Calculated properties

[DFT-LDA] Ag2MgGeTeS3 (space group Cc, No. 9) (remark: doubtful: it includes the strain energy of another functional's geometry): Ag2MgGeS4–Ag2MgGeTe4 mixing energy (Ama2 endmembers as reference) = 13.14 meV/atom